Simulation summary

Q: What does DFT-r2SCAN give for Sc2NiAgC in #123?
A: The minimum Ni–C interatomic distance is 1.84 Å, the minimum Sc–C interatomic distance is 2.29 Å and the minimum Sc–Ag interatomic distance is 2.94 Å.

Task: estimate the r2SCAN+rVV10 result for Cs2CrPu2Se6 in C2/m.
Answer: calculated E_gap 0.00 eV

Q: What does DFT-r2SCAN give for BaCaCuF7 in #14?
A: The mean atomic volume is 13.9 Å³/atom.

Q: What does DFT-r2SCAN give for SrCaLa2Pt in #123?
A: The mean net atomic charge of Sr from Bader analysis is 0.72 e, the mean net atomic charge of Ca from Bader analysis is 1.23 e, the mean net atomic charge of La from Bader analysis is 0.35 e and the mean net atomic charge of Pt from Bader analysis is -2.65 e.

Q: What does DFT-r2SCAN give for La3FeC4 in #12?
A: The single-crystal elastic constant C46 is 14.3 GPa.

Q: What does r2SCAN+U give for Cs3Cd2MnF9 in #164?
A: The electron effective mass in the ab plane is 0.47 m0 and the electron effective mass along the c axis is 0.50 m0.

Task: estimate the r2SCAN+rVV10 result for C15H13ClN2O2S in P-1.
Answer: 2p orbital population per C atom (occupied states) 2.6, mean energy of the filled carbon 2p states measured from the valence band edge -5.25 eV, 1s orbital population per H atom (occupied states) 0.6, mean energy of the filled hydrogen 1s states measured from the valence band edge -6.17 eV, 2p orbital population per O atom (occupied states) 4.4 and mean energy of the filled oxygen 2p states measured from the valence band edge -4.36 eV

Task: estimate the DFT-r2SCAN result for Y2NiIrIn4 in #38.
Answer: minimum Ni–In interatomic distance 2.66 Å, minimum Ir–In interatomic distance 2.75 Å, minimum Y–Ni interatomic distance 2.93 Å and minimum Y–Ir interatomic distance 2.98 Å

Q: What does DFT-r2SCAN give for LaIr2In7 in I4/mmm?
A: The 5s orbital population per In atom (occupied states) is 1.1, the In 5s-band center vs. E_F (occupied states) is -5.53 eV, the 5p orbital population per In atom (occupied states) is 1.9 and the In 5p-band center vs. E_F (occupied states) is -3.06 eV.

Task: estimate the r2SCAN+rVV10 result for Tl2Sr3I8 in #12.
Answer: energy separation between the two highest valence bands 0.04 eV

Task: estimate the DFT-r2SCAN result for LaRuPtGe2 in P4/nmm.
Answer: free-carrier plasma energy without interband screening 3.71 eV, minimum unscreened plasma energy over polarizations 2.61 eV, lowest bulk plasmon energy 13.70 eV, localised surface plasmon Q factor (−ε_1/ε_2) for 633 nm light 0.02, percentage of solar radiation absorbed by an opaque slab 45 % and VLT (10 nm film) 28 %

Q: What does r2SCAN+rVV10 give for Rb2Ag2GeSe4 in Fddd?
A: The electric field gradient V_zz at Rb is -3.89 ×10²¹ V/m², the quadrupole asymmetry parameter for rubidium is 0.38, the magnitude of C_Q(Rb) is 12.5 MHz, the position of the highest-frequency peak in the rubidium NQR spectrum is 6.42 MHz, the electric field gradient V_zz at Ag is -19.5 ×10²¹ V/m² and the quadrupole asymmetry parameter for silver is 0.31.

Task: estimate the r2SCAN+U+rVV10 result for Mg3CrI8 in #12.
Answer: ΔE_hull 10 meV per atom, calculated density 4.64 g/cc and DFT+SOC formation energy -1.031 eV per atom

Q: What does DFT-r2SCAN give for NaLiZn2H6 in #15?
A: The magnitude of C_Q(Li) is 0.169 MHz, the position of the highest-frequency peak in the lithium NQR spectrum is 0.085 MHz, the electric field gradient V_zz at Zn is -6.81 ×10²¹ V/m², the quadrupole asymmetry parameter for zinc is 0.43, the magnitude of C_Q(Zn) is 20.1 MHz and the position of the highest-frequency peak in the zinc NQR spectrum is 5.83 MHz.

Q: What does DFT-r2SCAN give for CoRh4Zn2Sn in P4/mmm?
A: The ρ × λ (worst axis) is 26.5 ×10⁻¹⁶ Ω m² and the spin polarisation of the current is 47 %.

Q: What does r2SCAN+rVV10 give for NiRhSe4 in #10?
A: The single-crystal elastic constant C46 is -2.0 GPa.